amorphous indium gallium zinc oxide with an atomic ratio of In:Ga:Zn = 5:1:6, O atom (bonded to 2 In and 2 Zn; 2.30 Å from the defect) at an O vacancy with one H 2.5 Å away (charge -1; as H on metal; the missing O was bonded to 2 In and 2 Zn; the metals nearest to the vacant site are In at 1.6 Å, In at 1.9 Å, In at 2.5 Å, Zn at 2.5 Å and Zn at 2.8 Å)
functional: LAK on r2SCAN geometries
remark: such values missed their lab check; a learned potential made the glass; it may ionize in a larger cell; metals trap two of the electrons, and in HSE06 such forms are almost never as stable as charge +1; includes a lasting rearrangement of the glass
¹⁷O C_Q: 3.10 MHz

non-crystalline Ga-Zn oxide of metal composition Ga:Zn = 1:1, O atom (bonded to 2 Ga and 1 Zn at 1.88 to 2.00 Å), quenched structure 7, no defects
functional: HSE06 on r2SCAN geometries
remark: such values missed their lab check; a learned potential made the glass
¹⁷O C_Q: 4.21 MHz